LiHgBr3 in C2/m, +1% biaxial strain in the (001) plane by r²SCAN+D3(BJ) -> d<sub>max</sub> from Li to its first coordination shell 2.763 angstrom, ε<sub>⊥</sub> (normal to the (001) plane) -0.719 %
GaN<sub>2</sub>Sc in #26, in the ScAlN<sub>2</sub> lattice by DFT (PBEsol) -> ⟨d<sub>NN</sub>⟩ 1.951 angstrom, mean bond length between the Ga site and its 4 nearest neighbours 1.970 angstrom
CuGe<sub>2</sub>PtSr in #119 by PET-OMat-S (machine-learned potential) -> lowest zone-centre optic mode frequency (negative when imaginary) 22.18 cm-1
GaSbAs2 in R-3m by r2SCAN meta-GGA -> ΔH<sub>f</sub> 0.01 eV/atom